DFT results

HF-treated amorphous HfO2 (bare before treatment, 10.0 HF/nm² adsorbed), 1.20 nm² cell by r²SCAN+rVV10 (remark: a rebuilt layer, which a real surface needn't reach; one patch of a glass that a learned potential made) → VBM of the upper half of the slab vs. vacuum -7.03 eV, lowest empty level of the top half of the slab, measured from vacuum -2.65 eV